Formula & Case & Functional & Remark & Transition level above valence band (+1/0) [eV] & Pressure coefficient of the transition level's height above the valence band (+1/0) [meV/GPa] & Pressure coefficient of the transition level's depth below the conduction band (+1/0) [meV/GPa] & experiment \\
\hline
diamond cubic Si & Nb_i, lowest-energy structure taken separately for each charge & DFT-r2SCAN & the spin is unsure & 0.32 & -15 & -2 & Si (Fd-3m): defect level above the valence band = 0.62 eV (for Nb, donor, interstitial) \\